DFT (r2SCAN) gives the (121) surface of RhPt4 (space group I4/m) a specific surface energy of 1.76 J/m2.
r2SCAN+rVV10 predicts that WRe2I9 (space group P21/m) has a net spin moment of 0.00 μ_B/atom.
DFT (r2SCAN) gives Hf2GaAl (space group C2/m) a volume per atom of 18.8 Å^3/atom.
r2SCAN+rVV10 gives CdZn3Te4 (space group P-43m) a modulus of elasticity in shear of 21 GPa and an elastic modulus of 55 GPa.
r2SCAN+rVV10 predicts that KTi7C26S14 (space group P3) has a volume per atom of 16.0 Å^3/atom.
r2SCAN+rVV10 predicts that CsBe8Hf8Te8 (space group P2/m) has a mass per unit volume of 7.14 g/cm^3, an atomisation energy per atom of 4.89 eV atom⁻¹ and a DOS at EF of 0.206 per eV per atom.
DFT (r2SCAN) predicts that NaSrGaO3 (space group Pna21) has a ΔHf of -2.37 eV atom⁻¹.
DFT (r2SCAN) predicts that the (001) surface of BeZnP4 (space group P43) has a specific surface energy of 0.71 J/m2.
r2SCAN+rVV10 gives KAu2 (space group P6/mmm) a net spin moment of 0.00 μ_B/atom.
r2SCAN+rVV10 predicts that Ta2MoN5 (space group Cmcm) (remark: the magnetic order is undecided) has a site magnetic moment (max.) of 0.39 μB, a magnetisation μ0M of 0.00 T, an absolute spin polarisation at the Fermi level of 0.00 % and an energetic preference for ferromagnetism over the lowest-lying alternative ordering of -3 meV per magnetic atom.
hybrid DFT (HSE06) gives K2Pb2O3 (space group I213) a calculated energy band gap of 2.26 eV.
DFT-PBEsol gives La2SnSb2Se3 (space group P4/nmm) a ΔHf of -1.26 eV atom⁻¹.
HSE06, on the structure from r2SCAN+U, of the electrons alone, at long wavelengths gives CaNdNiTaO6 (space group P-1) a birefringence Δn of 0.040 and a real part of the refractive index of 2.068.
DFT (r2SCAN) gives Al4SiC4 (101) (space group Pnnm) an ionisation energy of 4.27 eV.
HSE06+D3 predicts that GaSI (space group Pca21) has a calculated energy band gap of 3.26 eV.
r2SCANh predicts that Ag11Hg6Ge6SbS24 (space group P1) has a ΔHf of -0.29 eV atom⁻¹.
HSEsol predicts that CaAg2Te2 (space group P-3m1) has a volume per atom of 26.6 Å^3/atom.
DFT (r2SCAN) predicts that MgPtGa (space group F-43m) has a volume per atom of 18.5 Å^3/atom.
DFT (r2SCAN) predicts that MnFeCo (010) (space group P21/m) has an electron work function of 4.52 eV.
DFT (r2SCAN) gives RhCd (space group Pm-3m) a net spin moment of 0.00 μ_B/atom.
r2SCAN+rVV10 predicts that Ba6CaZr(BO3)6 (11-20) (space group R-3) (remark: about 1.6 eV more on a face of like energy) has a VBM depth below vacuum (semi-local functional) of 3.96 eV and a semi-local DFT electron affinity (EA) of -0.82 eV.
DFT (r2SCAN) gives Ti3Pt2CuInSn2 (101) (space group Imm2) a specific surface energy of 1.57 J/m2.
hybrid DFT (HSE06) predicts that Ba2ScInSe5 (space group Cmc21) has a calculated energy band gap of 2.19 eV.
DFT (r2SCAN) predicts that Ta3Al2C (space group P4132) has a ΔHf of -0.53 eV atom⁻¹.